Simulation summary

| Crystal | System | Method | Remark | Result |
|---|---|---|---|---|
| SiH<sub>3</sub>* on Si-terminated CoSi<sub>2</sub>(111) at a preadsorbed Cp coverage of 2.7 nm⁻² | surface cell area 1.49 nm² | optB88-vdW//rev-vdW-DF2 | the same calculation in rev-vdW-DF2 missed its lab check on clean surfaces; the search may have missed a lower arrangement of the layer | formation energy (against SiH4(g) and H2(g)) -0.72 eV |
| Ni(CH2CHCH2)Cp adsorbed on Si-terminated NiSi2(111) precovered with 7.8 Cl per nm² | surface cell area 1.15 nm² | r2SCAN+rVV10//rev-vdW-DF2 | the same calculation in rev-vdW-DF2 missed its lab check on clean surfaces | formation energy (against Ni(CH2CHCH2)Cp(g)) -0.73 eV |
| OH adsorbed on Mo(110) precovered with 4.5 N(CH3)2 per nm² | 1.12 nm² cell | r2SCAN+rVV10//rev-vdW-DF2 | the same calculation in rev-vdW-DF2 missed its lab check on clean surfaces | formation energy (against H2O(g) and H2(g)) -1.23 eV; change in adsorption energy from the clean surface (positive if weaker) 0.33 eV |
| Hf(cyclo[C(CH2)CHCHCHCH]) adsorbed on Hf/N-terminated HfN(100) | - | optB88-vdW//rev-vdW-DF2 | the same calculation in rev-vdW-DF2 missed its lab check | formation energy (against Hf(s), CH4(g) and H2(g)) 5.51 eV |
| OH adsorbed on Si-terminated IrSi(011) (axes b < a < c) carrying 15.3 preadsorbed Si per nm² | surface cell area 1.57 nm² | RPBE//rev-vdW-DF2 | the same calculation in rev-vdW-DF2 missed its lab check on clean surfaces; the layer is metastable | formation energy (against H2O(g) and H2(g)) -1.14 eV; change in adsorption energy from the clean surface (positive if weaker) -0.17 eV |
| gallium vacancy near the interface of Al<sub>2</sub>SiO<sub>5</sub> with the (0001) surface of GaN | 4.1 Å into the GaN from interface 2, the N face, (000-1), of GaN against Al2SiO5, at a site bonded to 4 N, Fermi level at the VBM of GaN, against α-Ga | HSE | one site in one model; a hybrid's energy for a metal is a doubtful reference; not checked against measurements | formation energy (charge +1) 6.84 eV; formation energy (charge 0) 7.80 eV; formation energy (charge -1) 9.33 eV; formation energy (charge -2) 11.24 eV |
| As_In defect near the interface between HfO<sub>2</sub> and In-terminated InAs(001) | 3.5 Å into the InAs from interface 2, the lower cation-terminated (001) face of InAs against HfO2, at a site bonded to 4 As, Fermi level at the VBM of InAs, against grey As and tetragonal In | HISS | one site in one model; a hybrid's energy for a metal is a doubtful reference; not checked against measurements | formation energy (charge +2) 1.07 eV; formation energy (charge +1) 1.77 eV; formation energy (charge 0) 2.37 eV |
| a Si vacancy near the interface of SiO2 on Si(111) | 1.9 Å into the Si from interface 1, at a site bonded to 4 Si, Fermi level at the VBM of Si, against Si | r²SCAN | one site in one model; the carrier is trapped on other atoms nearby; not checked against measurements | formation energy (charge -2) 4.74 eV |